Simulation summary

With r²SCAN+rVV10 shifted to the HSE06 gap, we obtain for C12H12CoN4O4 in #15 a direct optical absorption onset E_onset at 1 μm⁻¹ of 3.58 eV, a calculated offset of the absorption onset above the band gap of 0.04 eV, a direct optical absorption onset E_onset at 10 μm⁻¹ of 4.81 eV, a direct contribution to the absorption coefficient at 589 nm of 0.00 per μm and a theoretical maximum power conversion efficiency of a 0.5 μm thick solar cell from direct absorption of 0.2 %.

Calculations on Na2Fe(SO4)F3 in #11 with r²SCAN+U shifted to the HSE06 gap yield a direct optical absorption onset E_onset at 1 μm⁻¹ of 3.90 eV, a calculated offset of the absorption onset above the band gap of 0.05 eV, a direct optical absorption onset E_onset at 10 μm⁻¹ of 4.16 eV, a direct contribution to the absorption coefficient at 589 nm of 0.00 per μm and a theoretical maximum power conversion efficiency of a 0.5 μm thick solar cell from direct absorption of 0.1 %.